DFT results

crystal, space group, functional, remark, result, measured
Ni2PdO4, Cmmm, r²SCAN, -, T_N 334 K; T_MF 454 K; Curie-Weiss temperature θ_CW -443 K; magnon bandwidth 137 meV; maximum magnon velocity v_max 49 km/s, -
Sc3TiZn4, P4/mmm, r²SCAN, -, T_N 83 K; Curie-Weiss temperature θ_CW -89 K, -
EuIrIn4, Cmcm, r2SCAN+U, -, T_N 12 K; T_MF 23 K; Curie-Weiss temperature θ_CW -22 K; magnon bandwidth 2.2 meV; maximum magnon velocity v_max 1.3 km/s, -
ScWCr, Imma, r²SCAN, -, T_N 359 K; T_MF 815 K; Curie-Weiss temperature θ_CW -709 K; magnon bandwidth 237 meV; maximum magnon velocity v_max 76 km/s, -
La2NiIrO6, P-1, r²SCAN, -, T_N 59 K; T_MF 95 K; Curie-Weiss temperature θ_CW 8.3 K; magnon bandwidth 71 meV; maximum magnon velocity v_max 8.0 km/s; lowest magnon velocity 3.7 km/s, -
KLiMnN2, C2/m, r²SCAN, -, T_N 170 K; Curie-Weiss temperature θ_CW -123 K, -
EuPd2Si2, I4/mmm, r2SCAN+U, -, T_N 60 K; T_MF 71 K; Curie-Weiss temperature θ_CW -4.4 K; magnon bandwidth 6.0 meV, Curie-Weiss temperature = 3 K
Sr2La2CuMnO8, C2/m, r²SCAN, -, T_N 139 K; T_MF 380 K; Curie-Weiss temperature θ_CW -151 K; magnon bandwidth 386 meV; maximum magnon velocity v_max 30 km/s, -
ScFeRhSi2, I-4m2, r²SCAN, "The state that began with all its spins parallel has lost its moments, and lies 30 meV per spin above this order in r2SCAN, which is far less than parallel spins do in the model. So its spins don't follow the model, and none of these values can be relied on", T_N 225 K; T_MF 361 K; lowest magnon velocity 74 km/s, -
Sr6Ir(CN2)2N3, P21212, r²SCAN, -, T_N 9.7 K, -
Sc2MgCo2, Immm, r²SCAN, -, T_N 116 K; T_MF 422 K; Curie-Weiss temperature θ_CW 116 K; magnon bandwidth 441 meV; maximum magnon velocity v_max 69 km/s, -
K2FeF5, Pnma, r2SCAN+U, -, T_N 8.5 K, K2FeF5 (Pna21): Néel temperature = 6.95 K (Mössbauer)